Computed values

Calculations on antimony substituting for a single rhodium atom 0.8 Å beneath the silicon-terminated (011) surface of RhSi in the MnP structure (shortest axis b, longest axis c, antimony relaxes out of the lattice site) with RPBE on rescaled rev-vdW-DF2 geometries (remark: the same calculation in rev-vdW-DF2 missed its lab check on pure metals) yield an energy change on replacing one rhodium atom with antimony drawn from gaseous SbH3 less 3/2 H2, the removed atom going to solid rhodium of 0.66 eV. Calculations on the reaction CCHCHCC* → CHCHCC* + C* on Al/Co-terminated CoAl(110) with r²SCAN+rVV10//rev-vdW-DF2 (remark: not checked against measurements; the slab's lower magnetic state isn't used) yield a reaction energy E_rxn, non-interacting separate adsorbates of 0.58 eV. With DFT-r2SCAN, we obtain for an O atom (bonded to 1 Ga and 3 Zn; 3.64 Å from the defect) at an O vacancy holding one H (charge +1; as H on metal; the missing O was bonded to 1 Ga and 2 Zn; nearest metals Zn at 2.1 Å, Ga at 2.2 Å, Zn at 2.5 Å, Zn at 3.3 Å and Ga at 3.8 Å) in a-InGaZnO4 (low density, 5.53 g/cc) (remark: not checked against measurements; a learned potential made the glass; includes a lasting rearrangement of the glass; without the cell's charged background, about 0.2 eV higher per unit of positive charge; with the core hole its sign may differ) a ΔEB(O 1s, initial state) with respect to the pristine-film O average of 0.48 eV and an initial-state O 1s core-level binding energy shift relative to the same atom in the defect-free structure of -0.01 eV. Calculations on an adlayer of atomic I on Si-terminated NiSi2(111) (1.15 nm² cell) with harmonic free energies on rev-vdW-DF2 (remark: not checked against measurements; rough, and ignores reactions; a lower bound, as no denser layer was counted) yield an equilibrium coverage at 200 °C and 10 Pa I2 of 7.8 per nm² and an equilibrium coverage at 300 °C and 10 Pa I2 of 7.8 per nm².